formula, space group, system, method, remark, result
pristine (010) facet of β-phase Ga2O3, -, "surface Ga atom (bonded to 5 O; 1.7 Å below the adsorbate-free surface's top heavy atom) beside reacted SiCl4 (split into Cl2Si (on O) and 2 × Cl (on Ga)), coverage 0.73 per nm²", r2SCAN on r2SCAN+rVV10 geometries, "the surface is metastable, as it has a lower form; other products may be lower", net Bader charge of the gallium atom in the ground state 1.95 e; atoms-in-molecules (AIM) charge on Ga with the core vacancy present and its charge counted 2.32 e
monoclinic zirconia, #14, "defect pair of gallium at the zirconium position and yttrium at the zirconium position (GaZr–YZr), charge -2, atom: Ga with 6 O at 1.91 to 2.18 Å, part of the defect", DFT-r2SCAN, -, net Bader charge on Ga in the ground state 1.99 e
gallium phosphide, -, "defect pair of sulfur at the phosphorus position and a vacancy on the gallium sublattice (SP–VGa), charge -2, atom: Ga with 1 S at 2.35 Å and 3 P at 2.36 Å, 2.3 Å from the defect", DFT-r2SCAN, -, net Bader charge on Ga in the ground state 0.88 e; Bader charge difference Δq of Ga (defective minus pristine crystal) 0.08 e
titanium carbide, #225, diffusion of interstitial gallium, DFT-r2SCAN, -, Bader charge on Ga at the saddle point 0.70 e; magnetic moment of Ga at the transition state 0 μB; relaxation volume ΔV_rel at the transition state 21.5 Å3; minimum Ga-C distance at the transition state 1.80 angstrom; minimum Ga-Ti distance at the transition state 2.13 angstrom
gallium nitride, -, "defect pair of beryllium at the gallium position and the fluorine interstitial (Be_Ga–F_i), charge 0", DFT-r2SCAN, -, QTAIM charge of a single Ga atom 3.2 Å away from the defect centre 1.61 e; QTAIM charge of a single Ga atom 3.3 Å away from the defect centre 1.61 e; QTAIM charge of a single N atom 3.4 Å away from the defect centre -1.60 e; QTAIM charge of a single Ga atom 3.4 Å away from the defect centre 1.61 e; Ga Bader charge averaged over 2 atoms located 3.5 Å from the center of the defect 1.60 e
Ga atom dissolved interstitially in amorphous TiO2, -, "charge +3, mean over cells", DFT-r2SCAN, a learned potential made the glass, "Bader charge of Ga at the transition state of migration 1.94 e; total spin moment at the transition state (TS) of the hop 0.0 μB; NN distance of Ga (migration transition state, TS) 1.76 angstrom; E_strain(TS) of the amorphous host, migration 5.32 eV"
gallium arsenide, -, "defect pair of magnesium at the gallium position and the hydrogen interstitial (Mg_Ga–H_i), charge 0", DFT-r2SCAN, -, Ga Bader charge averaged over 3 atoms located 4.3 Å from the center of the defect 0.67 e; As Bader charge averaged over 2 atoms located 4.4 Å from the center of the defect -0.67 e; Ga Bader charge averaged over 2 atoms located 4.5 Å from the center of the defect 0.66 e; QTAIM charge of a single As atom 5.8 Å away from the defect centre -0.67 e